Computed values

Ti2TaSi3C6 (space group P3m1), point defect N_C (site 5 of 6), doped with 4.17% nitrogen by r2SCAN (remark: doubtful) => electronic DOS in a window of about ±0.4 eV centered on the Fermi energy 0.142 states/eV per atom
rock-salt TiN (space group Fm-3m) by r2SCAN => electronic DOS in a window of about ±0.4 eV centered on the Fermi energy 0.398 states/eV per atom
TiHf7C4N4 (space group Pmm2) by r²SCAN+rVV10 => electronic DOS in a window of about ±0.4 eV centered on the Fermi energy 0.180 states/eV per atom
GeSb2Te4 (space group R-3m), point defect Si_Sb, 1 in every 8 substituted by PBEsol => electronic DOS in a window of about ±0.4 eV centered on the Fermi energy 0.416 states/eV per atom